Simulation summary

Calculations on rutile TiO2 with 2 Sc for Ti and 1 W for Ti in 8 formula units (lowest arrangement found, stress-free, space group Imm2, the ideal rutile cell's axes a ≤ b) with PBEsol on r2SCAN+rVV10 geometries (remark: not checked against measurements) yield a mean Z*aa(W) of 8.19 e, a mean W BEC along b of 8.19 e, a mean Born effective charge Z*cc of W of 7.76 e, a mean Z*aa(O) of -2.83 e, a mean O BEC along b of -2.83 e and a mean Born effective charge Z*cc of O of -3.35 e.

With PBEsol on r2SCAN+rVV10 geometries, we obtain for anatase-phase TiO2 in which 1 Mg and 1 W replace Ti atoms in a cell of 8 formula units (energetically most favorable arrangement found, stress-free (P-42m), referred to the ideal anatase cell with a ≤ b) (remark: not checked against measurements) a mean Z*aa(W) of 5.93 e, a mean W BEC along b of 5.93 e, a mean Born effective charge Z*cc of W of 7.55 e, a mean Z*aa(O) of -3.01 e, a mean O BEC along b of -3.01 e and a mean Born effective charge Z*cc of O of -2.66 e.